Simulation summary

Crystal	Space group	Case	Functional	Result
Ba3ScBi3	Cmce	Ge on Bi's site	the study of a defect (r2SCAN+rVV10, against HSE06's band edges, with one trapped carrier's self-interaction removed)	defect formation enthalpy at mid-gap E<sub>F</sub> under the growth conditions most favourable to the defect 1.30 eV; mid-gap defect formation energy minimised over sites and allowed chemical potentials 1.30 eV
Ba<sub>4</sub>Ti<sub>3</sub>O<sub>10</sub>	Fmm2	O<sub>i</sub> defect	the study of a defect (r2SCAN, against HSE06's band edges)	defect formation enthalpy at mid-gap E<sub>F</sub> under the growth conditions most favourable to the defect 2.01 eV; formation energy of the interstitial with the Fermi level at midgap, referenced to the pure element 0.91 eV
ordered Sn<sub>0.125</sub>Ge<sub>0.875</sub>Te	R3m	Cu<sub>Sn</sub> defect	the study of a defect (r2SCAN+rVV10, against HSE06's band edges)	defect formation enthalpy at mid-gap E<sub>F</sub> under the growth conditions most favourable to the defect -0.09 eV
zinc-blende MgTe	-	Cu<sub>i</sub> defect	the study of a defect (r2SCAN+rVV10, against HSE06's band edges, with one trapped carrier's self-interaction removed)	defect formation enthalpy at mid-gap E<sub>F</sub> under the growth conditions most favourable to the defect 1.27 eV; formation energy of the interstitial with the Fermi level at midgap, referenced to the pure element 1.27 eV
X2-Y2SiO5	C2/c	interstitial Zn	the study of a defect (r2SCAN, against HSE06's band edges)	defect formation enthalpy at mid-gap E<sub>F</sub> under the growth conditions most favourable to the defect 1.79 eV; formation energy of the interstitial with the Fermi level at midgap, referenced to the pure element 1.79 eV
Bi<sub>2</sub>O<sub>2</sub>Te	I4/mmm	Cl<sub>i</sub> defect	the study of a defect (r2SCAN, against HSE06's band edges)	defect formation enthalpy at mid-gap E<sub>F</sub> under the growth conditions most favourable to the defect 2.52 eV; formation energy of the interstitial with the Fermi level at midgap, referenced to the pure element 0.48 eV
BiTaO<sub>4</sub>	P-1	P<sub>i</sub> defect	the study of a defect (r2SCAN, against HSE06's band edges)	defect formation enthalpy at mid-gap E<sub>F</sub> under the growth conditions most favourable to the defect 1.40 eV; formation energy of the interstitial with the Fermi level at midgap, referenced to the pure element -1.44 eV
ordered Hg<sub>0.25</sub>Cd<sub>0.75</sub>S	P-43m	Na<sub>Hg</sub> defect	the study of a defect (r2SCAN+rVV10, against HSE06's band edges, with one trapped carrier's self-interaction removed)	defect formation enthalpy at mid-gap E<sub>F</sub> under the growth conditions most favourable to the defect 0.72 eV
Ag2 Mg1 Si1 Te4	I-42m, No. 121	vanadium at the silicon position	the study of a defect (r2SCAN+rVV10, against HSE06's band edges)	defect formation enthalpy at mid-gap E<sub>F</sub> under the growth conditions most favourable to the defect 1.02 eV
wurtz-stannite Cu<sub>2</sub>CdSiSe<sub>4</sub>	-	S<sub>i</sub> defect	the study of a defect (r2SCAN, against HSE06's band edges)	defect formation enthalpy at mid-gap E<sub>F</sub> under the growth conditions most favourable to the defect 2.53 eV; formation energy of the interstitial with the Fermi level at midgap, referenced to the pure element 1.60 eV
Mg4Se3S	R3m	P on Se's site	the study of a defect (r2SCAN+rVV10, against HSE06's band edges)	defect formation enthalpy at mid-gap E<sub>F</sub> under the growth conditions most favourable to the defect 1.25 eV
huntite-type YAl<sub>3</sub>(BO<sub>3</sub>)<sub>4</sub>	-	V<sub>O</sub> defect	the study of a defect (r2SCAN, against HSE06's band edges)	defect formation enthalpy at mid-gap E<sub>F</sub> under the growth conditions most favourable to the defect 1.85 eV
Cu<sub>2</sub>ZnSnSe<sub>2</sub>S<sub>2</sub>	Fmm2	Co<sub>i</sub> defect	the study of a defect (r2SCAN, against HSE06's band edges)	defect formation enthalpy at mid-gap E<sub>F</sub> under the growth conditions most favourable to the defect 1.85 eV; formation energy of the interstitial with the Fermi level at midgap, referenced to the pure element 1.60 eV
Sc3Ga5O12	Ia-3d	interstitial As	the study of a defect (r2SCAN, against HSE06's band edges)	defect formation enthalpy at mid-gap E<sub>F</sub> under the growth conditions most favourable to the defect 5.07 eV; formation energy of the interstitial with the Fermi level at midgap, referenced to the pure element 5.07 eV
MgBeSn<sub>2</sub>P<sub>4</sub>	I-4	H<sub>i</sub> defect	the study of a defect (r2SCAN, against HSE06's band edges)	defect formation enthalpy at mid-gap E<sub>F</sub> under the growth conditions most favourable to the defect 1.50 eV
Mg2TeSe	R3m	interstitial N	the study of a defect (r2SCAN+rVV10, against HSE06's band edges)	defect formation enthalpy at mid-gap E<sub>F</sub> under the growth conditions most favourable to the defect 3.38 eV; formation energy of the interstitial with the Fermi level at midgap, referenced to the pure element 2.35 eV
weberite-type La<sub>3</sub>TaO<sub>7</sub>	Cmcm	Sr<sub>La</sub> defect	the study of a defect (r2SCAN, against HSE06's band edges, with one trapped carrier's self-interaction removed)	defect formation enthalpy at mid-gap E<sub>F</sub> under the growth conditions most favourable to the defect -0.41 eV
Li<sub>2</sub>Sn<sub>2</sub>Se<sub>3</sub>	C2/m	H<sub>i</sub> defect	the study of a defect (r2SCAN, against HSE06's band edges)	defect formation enthalpy at mid-gap E<sub>F</sub> under the growth conditions most favourable to the defect 1.59 eV
CO<sub>2</sub> phase I	-	H<sub>i</sub> defect	the study of a defect (r2SCAN+rVV10, against HSE06's band edges)	defect formation enthalpy at mid-gap E<sub>F</sub> under the growth conditions most favourable to the defect 2.64 eV
AgZn<sub>3</sub>GaS<sub>5</sub>	P1	Cu<sub>Zn</sub> defect	the study of a defect (r2SCAN, against HSE06's band edges, with one trapped carrier's self-interaction removed)	defect formation enthalpy at mid-gap E<sub>F</sub> under the growth conditions most favourable to the defect -0.06 eV
ZnIn<sub>2</sub>GeN<sub>4</sub>	I-42m	Cu<sub>In</sub> defect	the study of a defect (r2SCAN, against HSE06's band edges)	defect formation enthalpy at mid-gap E<sub>F</sub> under the growth conditions most favourable to the defect 3.15 eV
Be4Te3Se	P-4m2	Pb on Se's site	the study of a defect (r2SCAN, against HSE06's band edges)	defect formation enthalpy at mid-gap E<sub>F</sub> under the growth conditions most favourable to the defect 2.45 eV
BiIn<sub>3</sub>S<sub>4</sub>	Cc	As<sub>i</sub> defect	the study of a defect (r2SCAN+rVV10, against HSE06's band edges)	defect formation enthalpy at mid-gap E<sub>F</sub> under the growth conditions most favourable to the defect 0.98 eV; formation energy of the interstitial with the Fermi level at midgap, referenced to the pure element 0.69 eV
ordered Mg<sub>0.5</sub>Zn<sub>0.5</sub>Se	Pmn2<sub>1</sub>	Pb<sub>Zn</sub> defect	the study of a defect (r2SCAN, against HSE06's band edges)	defect formation enthalpy at mid-gap E<sub>F</sub> under the growth conditions most favourable to the defect 1.09 eV